Computed values

the gas-phase dissociative electron attachment e⁻ + PO2 → PO + O⁻ by CCSD(T)//ωB97X-D3(BJ) (remark: not checked against measurements) -> thermochemical threshold energy at 0 K 3.71 eV
ZrNi2Si2 [#139], (100) single crystal, in-plane transport perpendicular to [010], fully diffuse surface scattering (p = 0) by r2SCAN + a Boltzmann size-effect model (remark: not checked against measurements; its bulk resistivity comes from a calculation that missed its lab check) -> square-wire resistivity at 295 K (5 nm wide) 21.5 μΩ cm, square-wire resistivity at 295 K (10 nm wide) 15.0 μΩ cm, square-wire resistivity at 295 K (20 nm wide) 11.6 μΩ cm
Cu substitution for Si at the (011) TB in MnP-type NiSi, lowest-energy site, one solute atom per 0.66 nm² by r2SCAN -> shortest Cu-Ni distance from the solute 2.33 Å, shortest Cu-Si distance from the solute 2.49 Å, Bader charge of the Cu solute 0.04 e, Voronoi volume of the Cu solute 13.0 Å³
perovskite SrTiO3 with 4 Y for Sr and 4 Al for Ti in 8 formula units, one quasi-random cell, stress-free, space group P1 by r2SCAN+rVV10 (remark: not checked against measurements) -> share of O in the valence band edge 0.94, share of Ti in the conduction band edge 0.89, share of O in the conduction band edge 0.09
amorphous 5:1:6 indium-gallium-zinc oxide, O atom (bonded to 2 In and 2 Zn at 1.95 to 2.40 Å), quenched structure 1, no defects by HSE06 on r2SCAN geometries (remark: such values missed their lab check; a learned potential made the glass) -> quadrupole coupling C_Q of ¹⁷O 4.38 MHz
reaction Rh(EtCp)(cod)(g) + 15 NH3(g) → Rh(s) + 15 HCN(g) + 51/2 H2(g), cod: 1,5-cyclooctadiene by r2SCAN+rVV10//rev-vdW-DF2 (remark: this method missed its lab check, putting depositions too far uphill) -> electronic reaction energy 36.93 eV, reaction free energy with each gas at 1 bar (200 °C) 15.08 eV, reaction free energy with each gas at 1 bar (300 °C) 11.76 eV, reaction free energy with each gas at 1 bar (400 °C) 8.37 eV
B32 LiZn, (111) single crystal, in-plane transport perpendicular to [10-1], fully diffuse surface scattering (p = 0) by r2SCAN + a Boltzmann size-effect model (remark: not checked against measurements; its bulk resistivity comes from a calculation that missed its lab check) -> square-wire resistivity at 295 K (5 nm wide) 23.2 μΩ cm, square-wire resistivity at 295 K (10 nm wide) 15.1 μΩ cm, square-wire resistivity at 295 K (20 nm wide) 11.1 μΩ cm
surface reaction CH2CC(O)CHCCC* + O* ⟶ CHCC(O)CHCCC* + OH* on the Ir(211) slab by r2SCAN+rVV10//rev-vdW-DF2 (remark: the same calculation in rev-vdW-DF2 missed its lab check; a much lower path may exist) -> activation barrier from the separately adsorbed reactants 2.18 eV